Within r2SCAN, of the electrons alone, BiSb<sub>3</sub>O<sub>6</sub> (space group P1, No. 1) is found to have a birefringence of 0.248 and a refr. index of 2.219.
Within r2SCAN, rubidium neodymium oxide (RbNdO<sub>2</sub>) (space group R-3m, No. 166) is found to have a formation energy of -2.80 eV/atom.
Within r2SCAN+rVV10, ZrSnO3 (space group R-3) is found to have a D<sub>calc</sub> of 4.97 g/cc and an atomisation energy per atom of 6.30 eV/atom.
Within r2SCAN+rVV10, ordered K<sub>0.5</sub>Na<sub>0.5</sub>TlCl<sub>3</sub> (space group R3, No. 146) is found to have a D<sub>calc</sub> of 4.11 g/cc, an E<sub>hull</sub> (compound itself excluded from the hull) of 14 meV atom⁻¹ and an atomisation energy per atom of 2.99 eV/atom.
palladium indium gallium telluride (PdInGaTe<sub>4</sub>) (space group I-4, No. 82) (gap: own, wavelength: 589, thickness: 500) was studied in r2SCAN+rVV10, where its calculated absorption onset relative to the band gap equals 0.27 eV, its calculated Kane energy parameter of the lowest vertical band-to-band transition equals 1.18 eV, its variation of the optical absorption onset with polarisation equals 0.10 eV, its abs. coeff. (589 nm) equals 31.71 per μm and its photovoltaic efficiency limit for an absorber thickness of 500 nm equals 26.4 %.
Mo4S8I (space group P2/m) was studied in r2SCAN+rVV10, where its D<sub>calc</sub> equals 4.63 g/cc, its E<sub>hull</sub> (compound itself excluded from the hull) equals 28 meV atom⁻¹, its atomisation energy per atom equals 4.74 eV/atom and its electronic density of states at the Fermi level N(E<sub>F</sub>) equals 0.13 per eV per atom.
NiFeF6 (space group P-1) was studied in r2SCAN+U, where its net spin moment equals 0.00 μ_B/atom.
Ba<sub>3</sub>Ga<sub>3</sub>NbSi<sub>2</sub>O<sub>14</sub> (space group P321, No. 150) was studied in PBEsol, where its formation energy equals -2.69 eV/atom.